Calculated properties

Calculations on AlNaPo2 in No. 140 with r2SCAN+rVV10 yield a nearest neighbours (Al–Po) of 2.74 Å and a nearest neighbours (Na–Na) of 3.50 Å.
Calculations on GaTe in No. 12 with r2SCAN+rVV10 yield a nearest neighbours (Ga–Ga) of 2.42 Å and a nearest neighbours (Ga–Te) of 2.68 Å.